First-principles data

| compound | space group | functional | result |
|---|---|---|---|
| SmPdP | P63/mmc | DFT (r2SCAN) | closest Pd–P contact distance 2.42 Å; closest Sm–Pd contact distance 3.10 Å |
| indium fluoride (InF3) | R-3c, #167 | DFT (r2SCAN) | closest In–F contact distance 2.08 Å |
| monoclinic Na2B12H12 | - | DFT (r2SCAN) | closest B–H contact distance 1.20 Å; closest Na–H contact distance 2.26 Å |
| AuOCl | R-3, #148 | DFT (r2SCAN) | closest Au–O contact distance 2.00 Å; closest Au–Cl contact distance 2.25 Å |